Q: What does PBEsol+SOC give for O12 Sr3 Ta4 (space group Im-3, No. 204)?
A: The resistivity ρ at 300 K is 15.0 μΩ-cm.

Task: estimate the r2SCAN result for Ga2 Li1 Pt1 (space group Fm-3m, No. 225).
Answer: resistivity ρ at 300 K 11.0 μΩ-cm

Q: What does r2SCAN give for In1 Mg2 (space group P-62m, No. 189)?
A: The resistivity ρ at 300 K is 13.0 μΩ-cm.

Q: What does r2SCAN give for C1 Nb10 Si6 (space group P-31m, No. 162)?
A: The resistivity ρ at 300 K is 47.0 μΩ-cm.

Q: What does r2SCAN give for As4 La8 P1 S3 (space group R-3m, No. 166)?
A: The resistivity ρ at 300 K is 21.0 μΩ-cm.

Q: What does r2SCAN give for CsCl-type LiAg (space group Pm-3m, No. 221)?
A: The resistivity ρ at 300 K is 7.7 μΩ-cm.

Q: What does PBEsol+SOC give for Ge1 Ir1 (space group Pnma, No. 62)?
A: The resistivity ρ at 300 K is 44.0 μΩ-cm.

Q: What does PBEsol give for Al1 Ge1 Mn6 (space group P4/mmm, No. 123)?
A: The resistivity ρ at 300 K is 78.0 μΩ-cm.

Task: estimate the r2SCAN result for La1 Rh1 Si2 (space group Cmcm, No. 63).
Answer: resistivity ρ at 300 K 38.0 μΩ-cm

Task: estimate the r2SCAN result for In5 Rh1 Zr1 (space group P4/mmm, No. 123).
Answer: resistivity ρ at 300 K 20.0 μΩ-cm

Task: estimate the PBEsol+SOC result for VIr3 (space group Pm-3m).
Answer: resistivity ρ at 300 K 13.0 μΩ-cm

Q: What does r2SCAN give for CrB4 (space group Pnnm)?
A: The resistivity ρ at 300 K is 16.0 μΩ-cm.

Q: What does r2SCAN give for As2 Sc3 Se1 (space group Immm, No. 71)?
A: The resistivity ρ at 300 K is 17.0 μΩ-cm.

Q: What does r2SCAN give for La1 Mg2 Ni1 (space group Cmcm, No. 63)?
A: The resistivity ρ at 300 K is 55.0 μΩ-cm.

Q: What does r2SCAN give for Ga1 Rh1 Y1 (space group Pnma, No. 62)?
A: The resistivity ρ at 300 K is 48.0 μΩ-cm.

Task: estimate the r2SCAN result for YAuSn (space group P63mc).
Answer: resistivity ρ at 300 K 49.0 μΩ-cm